DFT results

| formula | symmetry | theory | density of states N(E) averaged over approximately EF ± 0.4 eV [states/eV per atom] | degree of spin polarisation around EF [%] | maximum spin magnetic moment on a single atom [μB] | relative energy vs. P4/mmm ordering [meV/atom] |
|---|---|---|---|---|---|---|
| Mn₃Co₄Ga | I4/mmm | r²SCAN | 0.828 | 22.02 | 3.092 | 11.09 |